Calculated properties

- GdYIn2O6 in Cm: DFT (PBE) maximum spin magnetic moment on a single atom 6.770 Bohr magnetons